Simulation summary

AlCo2Ge in P4/mmm, #123, neutral Ge vacancy (V_Ge), 32-atom host supercell by DFT (PBEsol) => density of states within about 0.4 eV of the Fermi energy 0.523 states/eV per atom
ZnPt6Sc in P4/mmm, #123, Ga dopant on a Zn site (Ga_Zn), 1/4 substitution by DFT (PBEsol) => density of states within about 0.4 eV of the Fermi energy 0.629 states/eV per atom
Ti3Nb2C5 in R-3m, #166, neutral C vacancy (V_C) (site 1 of 3), 40-atom host supercell by r2SCAN+SOC => density of states within about 0.4 eV of the Fermi energy 0.287 states/eV per atom
Sn4GaMg3Sr2 in P-4m2, #115 by BEEF-vdW => density of states within about 0.4 eV of the Fermi energy 0.298 states/eV per atom
alpha-Ta2C in P-3m1, Lu substituting for Ta, 1 in 18 by DFT (r2SCAN) => density of states within about 0.4 eV of the Fermi energy 0.329 states/eV per atom
WTiZr3Si3 in P-6c2, #188 by revTPSS => density of states within about 0.4 eV of the Fermi energy 0.604 states/eV per atom
W3Ta in P4/mmm, #123, Zr dopant on a Ta site (Zr_Ta), 1/8 substitution by rev-vdW-DF2 => density of states within about 0.4 eV of the Fermi energy 0.432 states/eV per atom
FeMn2As in F-43m, #216, neutral Mn vacancy (V_Mn) (next to 4 As and 4 Mn), 32-atom host supercell by mBEEF (remark: doubtful: the cells may be in different spin or electronic states, so their differences needn't come from the stated change) => density of states within about 0.4 eV of the Fermi energy 0.799 states/eV per atom, spin polarization P close to the Fermi level -11.09 %, net spin magnetisation per cell 45.26 Bohr magnetons, largest local spin magnetic moment μ_spin 2.806 Bohr magnetons
Ta3As in P1, #1 by hybrid DFT (HSE06) => density of states within about 0.4 eV of the Fermi energy 0.422 states/eV per atom
layered perovskite RuSr2O4 in I4/mmm, #139, N dopant on an O site (N_O) (next to 1 Ru), 1/20 substitution by DFT (r2SCAN) => density of states within about 0.4 eV of the Fermi energy 0.508 states/eV per atom
Mn2Zn5 in C2/c by r2SCAN+rVV10 (remark: not the ground state) => density of states within about 0.4 eV of the Fermi energy 0.425 states/eV per atom, spin polarization P close to the Fermi level -37.70 %, largest local spin magnetic moment μ_spin 3.882 Bohr magnetons
Sr9CaSi6 in C2/m, Ba substituting for Sr (4-fold site), 1 in 18 by DFT (r2SCAN) => density of states within about 0.4 eV of the Fermi energy 0.424 states/eV per atom